Calculated properties

According to HSE06, a sheet of NbFeS₅ in P2₁/m (2-layer slab) (remark: doubtful: the cells may be in different spin or electronic states, so their differences needn't come from the stated change) has a near-Fermi-level density of states (DOS, window half-width ≈ 0.2 eV) of 0.096 states/eV per atom, a spin polarization near EF of 14.61 % and a largest on-site spin moment of 2.369 Bohr magnetons.
At the PET-OMAD-S (machine-learned potential) level, Zn₃Hg₅Se₄Te₄ in P1 shows an enthalpy of formation of -0.29 eV per atom.
According to rMS-RPBEl, the (1 1 0) facet of VTiSi₄ in F222 (thickness t = 4.0 Å) has a near-Fermi-level density of states (DOS, window half-width ≈ 0.2 eV) of 0.704 states/eV per atom.
According to PBEsol, Au substituting for Ir (site 3 of 3) in Ca2Ir5B4 in Fmmm (1 in 15) has a substitutional energy of 1.50 eV.
At the MACE-MPA-0 (machine-learned potential) level, Cs₄CuAg₃O₄ in Fmm2 shows a transverse sound velocity vt of the polycrystalline aggregate of 1.215 km/s and a Debye temperature from elastic constants of 134.7 K.
At the r2SCAN level, the neutral point defect Pt_Al in Y₂PtAl in P4/mmm (32-atom supercell, referenced to the pure elements) shows a ΔEf of -1.46 eV.
At the PBEsol+DMFT level, YNiP in P6₃/mmc shows a highest long-lived on-site d-electron moment in the paramagnetic (PM) phase of 0.039 Bohr magnetons and a highest instantaneous on-site magnetic moment of the d electrons of 0.981 Bohr magnetons.
At the MS-B86bl level, a neutral Fe-on-Nb antisite in FeNbF6 in Fm-3m (32-atom cell, from the pure elements) (remark: doubtful: it includes the strain energy of another functional's geometry) shows a ΔEf of 1.71 eV.
According to rev-vdW-DF2, the (0001) facet of Li₃As in P6₃/mmc (thickness t = 15.6 Å) has an EA of 2.21 eV.
According to PET-MAD-S 1.6 (machine-learned potential), the (112̄0) facet of SnC in R3̄m (thickness t = 7.1 Å) has a surface energy γ of 0.59 J m⁻².
At the r2SCAN level, Pb substituting for Al in Ca2Pd4AlGe3 in P-4m2 (1 in 4) shows a near-Fermi-level density of states (DOS, window half-width ≈ 0.4 eV) of 0.476 states/eV per atom.
At the r2SCAN level, Ag₂Tl₂S₃Se in P1 shows a volume of 26.5 Å³/atom.